DFT results

* Ti2In2N (space group R-3m), (10-11) surface, 5.4 Å film: PET-OMAD-S (machine-learned potential) surface energy σ 1.6 J m-2